With ωB97M-V//ωB97X-D3(BJ), we obtain for gas-phase cleavage of Ta(SH)$_4$⁺ into Ta(SH)$_3$ and SH with charge retention on SH (remark: not checked against measurements; a ground state's spin is unsure) a dissociation energy at 0 K of 7.11 eV. Calculations on gaseous MnO3 (name: manganese trioxide) with r2SCAN-D4//ωB97X-D3(BJ) (remark: not checked against measurements) yield an E(neutral) − E(anion) with both at the neutral equilibrium geometry of 3.11 eV and an adiabatic electron affinity EA_ad of 3.22 eV. With transition-state theory on optB88-vdW//r2SCAN+rVV10, we obtain for MoCl5 adsorbed on a full inhibitor layer of benzaldehyde (bound by benzaldehyde → C7H5O* + ½ H2; 2.0 per nm²) on clean (110) surface of tungsten (surface cell area 1.48 nm²) (remark: not checked against measurements; with estimated vibrations) an Arrhenius activation energy of molecular desorption at 400 °C of 1.84 eV, a log10 of the first-order rate constant for molecular desorption in s⁻¹ at 250 °C of 1.0, a log10 of the first-order rate constant for molecular desorption in s⁻¹ at 400 °C of 4.9 and a log10 of the first-order rate constant for molecular desorption in s⁻¹ at 550 °C of 7.4. With transition-state theory on optB88-vdW//r2SCAN+rVV10, we obtain for the reaction N-H* + HfCl4 → N-HfCl3* + HCl at a full inhibitor layer of benzenethiol (bound by PhSH + NH2* → C6H5S* + NH3; 3.4 per nm²), less one molecule per cell, on amorphous Si3N4 with 4.3 NH2 and 4.3 NH per nm² (1.16 nm² cell, gas at 10 Pa) (remark: not checked against measurements; its edge-sharing tetrahedra may be unusually reactive; one patch of a glass that a learned potential made; the slab has a lower form; with estimated vibrations) a log₁₀ of the net reaction rate per surface site (s⁻¹) at 150 °C, side reactions ignored of -5.2, a log₁₀ of the net reaction rate per surface site (s⁻¹) at 250 °C, side reactions ignored of -3.0 and a log₁₀ of the net reaction rate per surface site (s⁻¹) at 350 °C, side reactions ignored of -2.8. With HSE06 on r2SCAN+rVV10 geometries, we obtain for AlN:Zn (rock salt, 6.25 cation% Zn, 2.08% of N sites vacant for charge compensation) (zero pressure, one Al$_{45}$Zn$_3$N$_{47}$ SQS) (remark: not checked against measurements) a highest occupied level relative to that of the wurtzite phase, aligned at the anions of 0.53 eV and a conduction band minimum relative to that of the wurtzite phase, anion-aligned of -0.18 eV. Calculations on off-center F_Ti in orthorhombic titanium disilicide (Fddd, no. 70) (a < b < c axis setting) with r2SCAN (remark: not checked against measurements) yield a ΔE$_f$ relative to the most stable F site (Ti-rich limit set by E$_f$ = 0 for a native defect) of 3.65 eV, a ΔE$_f$ relative to the most stable F site (Si-rich limit set by E$_f$ = 0 for a native defect) of 0.00 eV and a formation energy relative to the most stable F site, at the midpoint of the chemical potential range of 0.90 eV. Calculations on an isolated pair of neutral As and Y atoms (lowest electronic state found, classical scattering by the repulsive part of the potential, by centre-of-mass energy) with scalar-relativistic r2SCAN (remark: not checked against measurements) yield a σ$_m$ at 100 eV of 4.55 Å², a σ$_m$ at 300 eV of 2.77 Å², a σ$_m$ at 1000 eV of 1.47 Å² and a σ$_m$ at 3000 eV of 0.780 Å². Calculations on hcp Ru(10-10) under a thin melt-quenched Ta layer (coverage 26 atoms/nm², average of 2 configurations, top two substrate layers 0.78 Å apart as cut, 92 Å² surface cell) with r2SCAN (remark: not checked against measurements; a learned potential made the layer; so thin a layer can crystallize, which makes the result depend on the cell; the samples are probably one ordered structure) yield a k∥-conserving fraction of electron reflection of 0.79 and a R$_{inter}$ (fraction of electrons reflected into another band) of 0.46. With HSE06 on r2SCAN geometries, we obtain for an extra Co atom in amorphous TiO2 (charge +2, Fermi level at mid-gap, mean over cells' lowest sites) (remark: not checked against measurements; a learned potential made the glass) a solution energy relative to a free Co atom of -6.20 eV. Calculations on the SbBr$_2$ + F⁺ + 2e⁻ channel in the electron ionization of gas-phase SbFBr$_2$ with B2GP-PLYP-D3(BJ)//ωB97X-D3(BJ) (remark: not checked against measurements) yield a 0 K thermochemical threshold energy of 21.87 eV. With HSE06 on r2SCAN geometries, we obtain for an In atom (bonded to 5 O at 2.05 to 2.51 Å) in amorphous InGaZnO$_4$ with a low mass density of 4.75 g cm⁻³ (non-defective cell, melt-quench realization 1) (remark: such values missed their lab check, which had only other elements; a learned potential made the glass; the sign means little, as η is near 1) a ¹¹⁵In quadrupolar coupling constant C_Q of -146 MHz. Calculations on an In atom (bonded to 6 O; 3.94 Å from the defect) at interstitial H (charge +1; as a hydroxyl; nearest metals Zn at 2.4 Å, Zn at 2.4 Å, In at 2.6 Å, Zn at 2.8 Å and Zn at 2.9 Å) in amorphous InGaZnO_x (In/Ga/Zn molar ratio 3/1/1) with r2SCAN (remark: such values missed their lab check, which had only other elements; a learned potential made the glass) yield a ¹¹⁵In quadrupolar coupling constant C_Q of 182 MHz and an asymmetry parameter of the nuclear quadrupole interaction of 0.56.